First-principles data

formula & space group & case & functional & remark & result \\
\hline
4H-SiC & P63mc & Mg on Si's site next to Si on C's site, on the quasi-cubic site of C and the quasi-cubic site of Si, net spin 1 μB at charge +1 and 0 μB at charge 0, in a metastable form at charge +1 & HSE06 hybrid DFT & one charge is never the lowest (negative U); such barriers missed their lab check, and real ones can be far lower & non-radiative hole-capture barrier by Marcus theory, starting from charge state 0 0.00 eV \\
RuAl & Pm-3m & randomly placed Al vacancies, 2.8 per 100 lattice sites, or 6% of the Al sites, begun with parallel moments, atoms at rest, averaged over directions & LDA + Kubo-Greenwood on PBEsol geometries & relaxed without spin & residual resistivity ρ_↑ of the spin channel parallel to the initial magnetic moments 33 μΩ cm; spin-down residual resistivity (spin antiparallel to the initial moments) 33 μΩ cm \\
alpha-Al2O3 & R-3c & Co on Al's site, charge -1, spin 3/2, about C3 symmetry, nucleus: Al with 6 O at 1.83 to 2.02 Å, 2.78 Å from the atom with the most spin, mean of 3 alike & HSE06 hybrid DFT & the isotropic part lacks core polarization & isotropic hyperfine parameter a for ²⁷Al -0.23 MHz; axial part b of the aluminum-27 hyperfine interaction (A∥ = A_iso + 2b) 0.87 MHz \\
the reaction cod* → cyclo[CH2CH2CHCHCH2CHCHCH]* + H* on Al/Cu-terminated θ-CuAl2(101) & - & cod: 1,5-cyclooctadiene & r²SCAN+rVV10//rev-vdW-DF2 & the same calculation in rev-vdW-DF2 missed its lab check & transition-state energy relative to the adsorbed reactant 0.79 eV; apparent activation barrier, referenced to the gas-phase reactant 0.09 eV \\
ZnSe (F-43m) with I on 3.12% of the Se sites (6.9×10²⁰ cm⁻³) & - & periodic array of neutral dopants, at the undoped r2SCAN lattice, no spin-orbit coupling & r2SCAN meta-GGA & the same calculation in HSE06 missed its lab check & optical bandgap increase with E_F raised rigidly in the undoped host bands to give the same electron count 1.286 eV; rigid-band electron optical effective mass of the undoped host at equal carrier density 0.390 m0; unscreened free-carrier plasma energy from rigid filling of the undoped host's conduction bands to the same electron concentration 1.56 eV \\
wurtzite GaN & P63mc & interstitial Pt, charge +3, spin 1/2, about C1 symmetry, nucleus: Ga with 4 N at 1.89 to 1.99 Å and 1 Ga at 2.73 Å, 3.94 Å from the atom with the most spin & HSE06 hybrid DFT & this charge is never the stable one; the isotropic part lacks core polarization & smallest-magnitude principal value of the ⁶⁹Ga hyperfine tensor 1.33 MHz; ⁶⁹Ga A-tensor eigenvalue of intermediate magnitude 2.17 MHz; largest-magnitude principal value of the ⁶⁹Ga hyperfine tensor 23.7 MHz \\
the aqueous cleavage of the Si-N bond of SiF3-NHBH2 (a cluster model of SiBN) by HF2⁻ & - & 3 further explicit waters, etchant at 1 mol/L, associative path & ωB97M-V/C-PCM//B3LYP-D4 & this method missed its lab check; ωB97M-V's Si-N barriers are far below those from measured etch rates & largest free energy barrier at 25 °C measured from the reactants or any preceding minimum 54.4 kJ/mol; log10(k_Eyring/s⁻¹) per bond at 25 °C with 1 mol/L etchant 3.3 \\
polar orthorhombic (Pca21) ZrO2 with Ga on 12.5% of the cation sites and compensating vacancies on 3.12% of the O sites & - & (111) film at 0% biaxial strain, one quasi-random Zr28Ga4O62 cell, single domain, axis 1 the long one and 3 along the polarization as counted from fluorite & r²SCAN+rVV10 & not checked against measurements; the polar phase is strongly distorted & e33 -0.99 C/m²; e31 0.23 C/m²; e32 -2.15 C/m²; e15 -0.08 C/m²; e24 1.04 C/m² \\